* Bi2Sb2STe5 (Pm), +4.5% uniaxial strain along [100], other dimensions held: PBE+D3(BJ) ⟨d_NN⟩ 2.961 Å, distance from bismuth to the closest atom in its first coordination shell 2.764 Å, maximum first-shell bond length around bismuth 3.320 Å
* cubic Mg2Ge, at the lattice parameters of Mg2Si: r2SCAN ⟨d_NN⟩ 2.744 Å, ⟨d⟩ from the Ge site to its 8 NNs 2.744 Å
* As2ScB3N6 (No. 156): GFN1-xTB (tight binding) density of states N(E) averaged over approximately E_F ± 0.4 eV 0.406 states/eV per atom
* ScCsRb2F6 (No. 87), biaxially strained by -1.2% in the (110) plane: LDA (remark: doubtful) hole effective mass m_h* harmonically averaged over directions 2.622 mₑ